DFT results

* Zn(NO3)2 (Pa-3), (111) surface: DFT-r2SCAN ionization potential 8.14 eV
* GeSiO4(100) (#65): DFT-r2SCAN ionization potential 8.02 eV
* NiSb2O4(110) (#135): r²SCAN+U+rVV10 ionization potential 6.16 eV
* NaGeN(11-20) (#186): DFT-r2SCAN ionization potential 3.15 eV
* TlSrO2(201) (#65): DFT-r2SCAN ionization potential 3.32 eV
* BiInTe3(101) (#11): r²SCAN+rVV10 ionization potential 5.02 eV
* Cu2CdSiS4(001) (#121): DFT-r2SCAN ionization potential 5.11 eV
* GeSb2S4 (R-3m), (0001) surface: r²SCAN+rVV10 ionization potential 5.74 eV
* Zn2GaO2N(10-10) (#186): DFT-r2SCAN ionization potential 5.21 eV
* BiInS2(11-1) (#11): r²SCAN+rVV10 ionization potential 5.12 eV
* Cs2Te2 (Pbam), (010) surface: DFT-r2SCAN ionization potential 2.91 eV
* Na2SrMnV2O8(010) (#14): r²SCAN+U ionization potential 5.20 eV
* Zn2SiO4 phase II(110): r²SCAN+rVV10 ionization potential 7.74 eV
* zinc-blende GaP (F-43m), (320) surface: r²SCAN+rVV10 ionization potential 5.37 eV [experiment: GaP (F-43m): ionisation energy 5.83 eV (photothreshold)]
* Cd3IrO6(11-20) (#148): DFT-r2SCAN ionization potential 5.47 eV
* NaBeSb(0001) (#194): DFT-r2SCAN ionization potential 2.22 eV
* NaSi2N3(110) (#36): DFT-r2SCAN ionization potential 4.54 eV
* Zn2TeSe(110) (#122): DFT-r2SCAN ionization potential 5.68 eV
* ZnAlSbTe(11-20) (#160): DFT-r2SCAN ionization potential 5.23 eV
* AgMg2AlS4 (Pmn21), (110) surface: DFT-r2SCAN ionization potential 6.17 eV
* Na2O(111) (#225): DFT-r2SCAN ionization potential 3.16 eV
* orthorhombic MgGeN2(100) (#33): DFT-r2SCAN ionization potential 4.97 eV
* tetragonal TlInSe2(110): r²SCAN+rVV10 ionization potential 4.63 eV
* CaNi2O3(O2) (#59), (101) surface: DFT-r2SCAN ionization potential 4.73 eV
* K4Zr5O12(10-11) (#164): DFT-r2SCAN ionization potential 4.34 eV
* Na6ZnO4(10-10) (#186): r²SCAN+rVV10 ionization potential 2.72 eV
* LiBaSb(001) (#129): DFT-r2SCAN ionization potential 2.31 eV
* MgAl2GeN4(102) (#121): r²SCAN+rVV10 ionization potential 5.17 eV
* K2Pb2Ge2O7(0001) (#147): DFT-r2SCAN ionization potential 4.80 eV
* orthorhombic CaHfO3 (Pnma), (001) surface: DFT-r2SCAN ionization potential 6.13 eV
* β′-MoO3(001): r²SCAN+U ionization potential 7.99 eV [experiment: MoO3 (Pnma): ionisation energy 9.5 eV]
* Y5W2O12(11-2) (#12): r²SCAN+U ionization potential 3.53 eV